Calculated properties

Crystal  System  Functional  Remark  Result
α-cristobalite SiO2(101) surface with 4.9 single silanol groups per nm²  Sn atom (bonded to 4 O, and to 2 O of the surface) of intact adsorbed Sn(OMe)4, surface coverage 0.61 nm⁻²  PBEsol ΔSCF on r2SCAN+rVV10 geometries  its lab check passed, but had no case like this; its calibration, in a metal, may not carry over  core-level Sn 3d5/2 binding energy (from the vacuum level of the adsorbate-free surface, calibrated to one measured line) 492.38 eV
bare Ir(111)  Sn atom (bonded to 4 N, and to 2 Ir of the surface) of intact adsorbed Sn(NMe2)4, coverage 0.98 per nm²  RPBE ΔSCF on r2SCAN+rVV10 geometries  its lab check passed, but had no case like this; partly dissociated, with a bond stretched by over 18%; its calibration, in a metal, may not carry over; at best metastable, as a reacted form is lower  core-level Sn 3d5/2 binding energy (from the Fermi level, calibrated to one measured line) 485.04 eV
clean rutile-SnO2(110) slab  surface Sn atom (bonded to 5 O, and to O of the adsorbate; 1.4 Å below the adsorbate-free surface's top heavy atom) beside the adsorbed product of the step MoO2Cl2 → MoO2Cl* + Cl*, surface coverage 0.78 nm⁻²  PBEsol ΔSCF on r2SCAN+rVV10 geometries  its lab check passed, but had no case like this; its calibration, in a metal, may not carry over; the product may have lower forms  core-level Sn 3d5/2 binding energy (from the vacuum level of the adsorbate-free surface, calibrated to one measured line) 493.01 eV
gaseous tin dichloride (SnCl2)  Sn atom (bonded to 2 Cl), single molecule in vacuum  HSE06 ΔSCF on r2SCAN+rVV10 geometries  its calibration, in a metal, may not carry over  core-level Sn 3d5/2 binding energy (from the vacuum level, calibrated to one measured line) 494.34 eV
Si(100)-(2×1), with one H on each dimer atom  Sn atom (in C6H18N3Sn; bonded to 3 N, and to Si of the surface) of the adsorbed product of the step Si-H* + Sn(NMe2)4 → Si-Sn(NMe2)3* + HNMe2, coverage 0.85 per nm²  r2SCAN ΔSCF on r2SCAN+rVV10 geometries  its lab check passed, but had no case like this; its calibration, in a metal, may not carry over; the product may have lower forms  core-level Sn 3d5/2 binding energy (from the vacuum level of the adsorbate-free surface, calibrated to one measured line) 490.18 eV
TiSi2(001) (Strukturbericht C54, clean surface)  Sn atom (in C2H6NSn; bonded to N, and to Si of the surface) of reacted Sn(NMe2)4 (split into C2H6NSn (on Si and Ti), 2 × C2H6N (on Ti) and C2H6N (on Si)), surface coverage 0.64 nm⁻²  PBEsol ΔSCF on r2SCAN+rVV10 geometries  its lab check passed, but had no case like this; the thin slab distorts; the surface is metastable, as it has a lower form; its calibration, in a metal, may not carry over; other products may be lower  core-level Sn 3d5/2 binding energy (from the Fermi level, calibrated to one measured line) 485.40 eV
gaseous tetramethoxotin (Sn(OMe)4)  Sn atom (bonded to 4 O), single molecule in vacuum  RPBE ΔSCF on r2SCAN+rVV10 geometries  its calibration, in a metal, may not carry over  core-level Sn 3d5/2 binding energy (from the vacuum level, calibrated to one measured line) 492.60 eV